Simulation summary

Compound, Symmetry, Case, Functional, Remark, Result
(001)-oriented polar orthorhombic Hf0.5Zr0.5O2 (space group Pca2_1) between short-circuited titanium-terminated TiN(111) electrodes, -, "8 cation planes thick, ordered alloy, rock-salt TiN strained to fit the film, abrupt single-domain model, polarization counted from cubic fluorite, polarized from bottom to top, with one added O atom between cation planes 6 and 7 from the bottom, one per 79 Å², neutral cell", spin-polarized r2SCAN+rVV10 on geometries relaxed without spin, not checked against measurements; the film became distorted at an interface, raw formation energy of an added O atom with respect to O2 at 0 K -4.93 eV
Hf(NMe2)4 adsorbed on graphite(0001), -, "coverage 0.77 per nm², intact", r2SCAN+rVV10, -, nearest nonbonded approach of adsorbate H to surface C 2.79 Å; largest Δr(Hf–N) upon adsorption 0.017 Å
otherwise adsorbate-free InAs(110) surface, -, "reaction AsH2C(CH3)3(g) + CH3* → AsHC(CH3)3* + CH4(g) (exchange with a surface group; the molecule's H atom bonds to the surface group's C atom, and the rest of the molecule stays on the surface) at a surface In atom, H on an adjacent As, 1.57 nm² surface cell", transition-state theory on HSE06-D3(BJ)//r2SCAN+rVV10, not checked against measurements, "log10[k(400 °C)/s⁻¹], starting from the adsorbed state 4.3; log10[k(550 °C)/s⁻¹], starting from the adsorbed state 5.7; log10[k(700 °C)/s⁻¹], starting from the adsorbed state 6.7"
monoclinic hafnium(IV) oxide, -, "pair made of a C atom occupying an O lattice site and a Zr atom occupying a Hf lattice site, charge -1, spin 1/2, on the O site with 4 Hf at a mean 2.20 Å, about C1 symmetry, nucleus: O with 4 Hf at 2.15 to 2.23 Å, 2.68 Å from the atom with the most spin", HSE06, this charge is never the stable one, smallest-magnitude principal value of the ¹⁷O hyperfine tensor -6.17 MHz; oxygen-17 hyperfine interaction tensor eigenvalue with the middle absolute value -6.33 MHz; ¹⁷O principal hyperfine coupling constant (largest in magnitude) -22.4 MHz; core-polarisation term of the isotropic ¹⁷O HFCC 4.02 MHz
"aqueous cleavage of the Ge-Ge bond of Ge(OH)-Ge at a corner of a ten-atom cage cut from germanium and capped with H, as on a (111) face (a cluster model of germanium) by water", -, "neat H₂O, associative path, 3 added explicit H₂O", PBE0-D3(BJ)/SMD//B3LYP-D4, this method missed its lab check, "ΔG of the reactant complex vs. separated reactants (25 °C) 6.7 kJ mol⁻¹; Gibbs free energy of the first intermediate (adduct) relative to the separated reactants at 25 °C 124.5 kJ mol⁻¹; Gibbs free energy of the second intermediate (bond cleaved, new group on the central atom) relative to the separated reactants at 25 °C 135.0 kJ mol⁻¹; relative free energy ΔG of the bond-cleaved intermediate Int3 bearing a new group on the centre at 25 °C (separated reactants taken as zero) 134.8 kJ mol⁻¹; relative Gibbs energy of the post-reaction complex (25 °C, separated reactants as zero) 36.0 kJ mol⁻¹"
the reaction Al(CH3CH(CH2)CH3)F2* → Al(CH3CH(CH2)CH3)F* + F* on Al/Ru-terminated RuAl(110), -, -, RPBE//rev-vdW-DF2, this method puts whole depositions too far uphill, reaction energy with each species adsorbed separately 0.60 eV
reaction Rh(cod)* + O* → Rh(cyclo[CH2CH2CHCHCH2CHCHCH])* + OH* on Rh(100), -, "cod: 1,5-cyclooctadiene", optB88-vdW//rev-vdW-DF2, the same calculation in rev-vdW-DF2 missed its lab check, activation energy relative to the separately adsorbed reactants 1.11 eV
vacant O site with N introduced at the defect near the boundary between GeO2 and (001)-oriented Ge, -, 0.4 Å into the a-GeO2 from interface 1, HISS, one site in one model; not checked against measurements, "ΔE_pass (molecular N2 reference, EF at Ge midgap, negative if exothermic) 0.57 eV; reaction energy for passivation by NH3 with release of 3/2 H2 (EF at Ge mid-gap, negative = exothermic) 1.79 eV"
Si–O bond cleavage in Si(OH)3-OGa(OH)2(H2O) (gallium silicate cluster model) by H3PO4 in aqueous solution, -, "3 additional explicit water molecules, 1 M etchant, associative mechanism", PBE0-D3(BJ)/SMD//B3LYP-D4, "this method missed its lab check; includes the metal's uptake of water; the metal may hold too few waters; forms with a further bridge, which can be much lower, were left out", free energy of the Si–O bond-forming transition state TS1 relative to the isolated reactants at 25 °C 48.8 kJ mol⁻¹
gas-phase protolysis Pt(CH3)Cp(OH)2 + H2O → PtCp(OH)3 + CH4, -, -, PBE0-D3(BJ)//ωB97X-D3(BJ), the same calculation in ωB97M-V missed its lab check on activation energies, H(TS) − H(separated reactants) at 298 K on the singlet (S = 0) surface 183.8 kJ mol⁻¹
amorphous gallium zinc oxide with an atomic Ga:Zn ratio of 2:1, -, "O atom (bonded to 2 Ga and 1 Zn; 2.62 Å from the defect) at interstitial H (charge -1; as H on metal; nearest metals Zn at 1.7 Å, Ga at 1.7 Å, Ga at 3.2 Å, Ga at 3.3 Å and Ga at 3.4 Å)", r2SCAN, "not checked against measurements; a learned potential made the glass; usually not the lowest form at this charge; includes a lasting rearrangement of the glass; without the cell's charged background, about 0.2 eV higher per unit of positive charge; with the core hole its sign may differ", "O 1s binding energy shift without final-state effects, relative to the O average in the defect-free film -0.41 eV; ΔEB(O 1s, initial state) with respect to the same site in the defect-free cell -0.38 eV"
"MoCl4 + SiHCl → Mo(SiHCl2)Cl3 (insertion, gas phase)", -, -, r2SCAN-D4//ωB97X-D3(BJ), the same calculation in ωB97M-V missed its lab check on transition metals' reaction enthalpies, ΔrH(298 K) -218.2 kJ mol⁻¹
otherwise adsorbate-free GaSb(110) surface, -, "reaction C2H5* + H* → C2H6(g) (recombinative desorption) at two bonded surface atoms (Ga-C2H5 and Sb-H), 1.58 nm² supercell", rev-vdW-DF2//r2SCAN+rVV10, r2SCAN+rVV10 missed its lab check on barriers, activation energy barrier (Ea) 1.18 eV; reverse activation barrier measured from the adsorbed final state 1.83 eV
the aqueous equilibrium [Fe(NH2OH)(H2O)5]²⁺ + NH2OH ⇌ [Fe(NH2OH)2(H2O)4]²⁺ + H2O, -, "ligand, in any protonation state: hydroxylamine", LC-ωPBE-D3(BJ)/SMD//B3LYP-D4 with no outer waters, the same calculation in ωB97M-V/SMD missed its lab check; the method's mean absolute error on like measurements is 10.4 log units, common logarithm of the equilibrium binding constant at 25 °C 3.6
MoO2Br2* dissociation into MoO2Br* and Br* on the Si-terminated (112) surface of tetragonal MoSi2 with 12.1 preadsorbed O atoms per nm², -, supercell area of 1.24 nm², rev-vdW-DF2, "this method missed its lab check on clean surfaces' barriers; the surface itself rearranges; the layer rearranges into a higher form than its reference, and a lower one may exist; the layer has a lower arrangement that the search missed; may include a further rebuilding of the surface", "reverse barrier height, Eb,rev, from products at infinite separation on the surface 2.15 eV"
C-type yttrium sesquioxide, -, "Cu atom occupying an Y lattice site, Y site type: 6 × O at mean 2.28 Å, spin polarization 1 μB at q = +1 and 2 μB at q = 0, metastable minimum used for q = 0", DD-r2SCAN, such values missed their lab check, "vertical PL energy, conduction band electron captured by the defect at q = +1 3.98 eV; E_opt (vertical), electron photoionization to the conduction band from charge 0 6.49 eV"
amorphous In-Ga-Zn oxide (In:Ga:Zn = 5:1:6), -, "O atom (bonded to 1 In, 1 Ga and 2 Zn; 3.38 Å from the defect) at an O vacancy (charge +2; the missing O was bonded to 4 Zn; nearest metals Zn at 2.0 Å, Zn at 2.1 Å, Zn at 2.1 Å, Zn at 2.3 Å and Ga at 3.3 Å)", HSE06 on r2SCAN geometries, "such values missed their lab check; a learned potential made the glass; the sign means little, as η is near 1", ¹⁷O C_Q 1.29 MHz
sublimation 1/2 Zr2(C7H17N2O)2(OEt)6(s) → ZrC13H32N2O4(g) (C7H17N2O has SMILES CN(C)CC([O-])CN(C)C), -, "hypothetical molecular crystal isostructural with the Ti analogue, space group P-1, 2 f.u. per primitive cell, ordered approximation to a disordered crystal", r2SCAN-D4//rev-vdW-DF2, the same calculation in rev-vdW-DF2 missed its lab check on differences between like compounds, static sublimation energy without vibrational contributions 162.6 kJ mol⁻¹; ΔH_sub(298 K) estimated as ΔE_static − 2RT 157.7 kJ mol⁻¹
titanium disilicide (TiSi2), Cmcm, "Cl at an interstitial site, preferred site, Cl with 4 Si and 3 Ti as neighbors, host Si displaced from regular lattice positions", r2SCAN, -, Bader charge on Cl -1.09 e; volume of the Cl atom's Bader basin 15.1 Å3
"aqueous In(OH)2(H2O)-OIn(OH)2(H2O) + OH⁻ reaction (In–O cleavage, In2O3 cluster model)", -, "with 3 extra water molecules treated explicitly, 1 mol L⁻¹ etchant, via hydrolysis", ωB97M-V/C-PCM//B3LYP-D4, "this method missed its lab check; includes the metal's uptake of water; the metal may hold too few waters; forms with a further bridge, which can be much lower, were left out", "ΔG of the reactant complex vs. separated reactants (25 °C) -98.1 kJ mol⁻¹; relative Gibbs energy of the post-reaction complex (25 °C, separated reactants as zero) -71.1 kJ mol⁻¹"
heavily S-doped In2O3 (Ia-3) with 1.04% substitution on the O sublattice (4.8×10²⁰ cm⁻³), -, "periodic dopants in the neutral charge state, lattice vectors of the r2SCAN-relaxed undoped host, spin-orbit effects omitted", LAK on r2SCAN geometries, not checked against measurements, "conduction electron group velocity as a fraction of the undoped band's at the filling level for one electron per dopant atom, corrected for folding by the dopant superlattice 1; conduction-band unfolding weight at the nominal Fermi energy for one electron per impurity 99 %; S character of the conduction band at the Fermi level corresponding to one electron per dopant 0.6 %; pre-doping CB weight on the replaced atom at EF for 1 e⁻ per dopant 0.4 %"
amorphous In-Zn oxide (In:Zn = 1:5), -, "O atom (bonded to 4 Zn; 3.44 Å from the defect) at interstitial H (charge -1; as a hydroxyl; nearest metals Zn at 2.4 Å, Zn at 2.5 Å, Zn at 2.7 Å, Zn at 2.8 Å and Zn at 2.8 Å)", LAK on r2SCAN geometries, "such values missed their lab check; a learned potential made the glass; it may ionize in a larger cell; metals trap two of the electrons, and in HSE06 such forms are almost never as stable as charge +1", ¹⁷O C_Q -1.37 MHz
chromium at the Σ3 (111)[1-10] symmetric tilt grain boundary in fcc copper, -, areal solute density 1/0.66 nm⁻², r2SCAN, only its sign was checked against measurements, "ΔW_sep per solute atom (Rice-Wang), solute at the most stable site of either fracture surface, negative for embrittlement -0.14 eV; work of separation with solute minus that without, per area (solute at the most stable site of either fracture surface) -0.03 J/m2"
amorphous indium gallium oxide with an atomic In:Ga ratio of 3:1, -, "O atom (bonded to 4 In; to 3 In and 1 Ga without the defect; 3.54 Å from the defect) at interstitial H (charge -1; as a hydroxyl; nearest metals Ga at 2.3 Å, In at 2.4 Å, Ga at 2.6 Å, In at 2.6 Å and In at 3.4 Å)", r2SCAN, "not checked against measurements; a learned potential made the glass; it may ionize in a larger cell; metals trap two of the electrons, and in HSE06 such forms are almost never as stable as charge +1; without the cell's charged background, about 0.2 eV higher per unit of positive charge; with the core hole its sign may differ", "O 1s binding energy shift without final-state effects, relative to the O average in the defect-free film -0.11 eV; ΔEB(O 1s, initial state) with respect to the same site in the defect-free cell -0.09 eV"